Calculated properties

LDA gives Sc3AlIn2N6 (space group C2/m) a ΔE_f of -1.31 eV atom⁻¹.
GGA-PBE predicts that a (100) slab of orthorhombic nickel palladium germanide NiPdGe2 (space group #31) (film 5.3 angstroms in thickness) has a N(E) within ~0.2 eV of E_F of 0.430 states/eV per atom.
r²SCAN+rVV10 predicts that P on the S site (P_S) in triclinic Sb2SSeTe (space group #2) (1 out of 6) (remark: doubtful: it includes the strain energy of another functional's geometry) has a substitution energy of 1.19 eV.
MACE-MPA-0 (machine-learned potential) predicts that rhombohedral GeTi2SnO8 (space group #160) has an ω_max(Γ) of the simulation cell of 956.7 cm^-1.
AM05 predicts that a (11-20) slab of rhombohedral PtAgCu3 intermetallic (space group #160) (film 8.2 angstroms in thickness) has a WF of 4.16 eV.
GGA-PBEsol gives tetragonal iron cobalt oxide FeCoO2 (space group #123) (remark: not the ground state) an atomic volume of 9.4 Å^3/atom.
r²SCAN+D3(BJ) gives a (110) slab of CsCl-type PbLi (film 7.4 angstroms in thickness) (remark: doubtful: it includes the strain energy of another functional's geometry) a surface energy per unit area of 0.63 J/m^2.
GGA-PBE predicts that orthorhombic indium gallium sulfide InGaS2 (space group #31) has an electron band mass of 0.26 m₀.
GGA-PBEsol gives a (10-10) slab of hexagonal sodium barium phosphide NaBaP (space group #189) (film 20.4 angstroms in thickness) an E_vac − E_CBM of 1.77 eV.
revPBE gives a (10-10) slab of hexagonal niobium chromium germanide NbCrGe (space group #189) (film 5.8 angstroms in thickness) (remark: doubtful) a N(E) within ~0.2 eV of E_F of 0.930 states/eV per atom.
PET-MAD-S 1.6 (machine-learned potential) predicts that cubic tantalum niobium carbide Ta3NbC4 (space group #221) has a bulk modulus of 252 GPa.
GGA-PBE predicts that a neutral missing C atom (v_C) (4-fold site) in rhombohedral MoSiC2 (space group #160) (28 atoms per supercell, pure elements as reference) has an E_form of 0.02 eV.
PBE+D3(BJ) predicts that a neutral missing W atom (v_W) (site 2 of 3) in trigonal W3TaS7Se (space group #156) (simulation box of 36 atoms) has an average outward displacement of the defect's nearest neighbors of 0.011 Å and a greatest distance moved by any host atom of 0.307 Å.
GGA-PBE gives a neutral missing Ge atom (v_Ge) in wurtzite SiGe (in the germanium-rich limit, using a cell of 48 atoms) an E_form of 3.29 eV.
optB86b-vdW predicts that a (001) thin film of nickel germanide NiGe (roughly 9 Å in thickness, outermost Ge sites occupied by Si) (remark: doubtful) has a N(E) within ~0.2 eV of E_F of 0.561 states/eV per atom.
AM05 predicts that a neutral missing In atom (v_In) (site 2 of 3) in tetragonal Pt2In3Ga intermetallic (space group #115) (simulation box of 24 atoms) has a N(E) within ~0.4 eV of E_F of 0.413 states/eV per atom.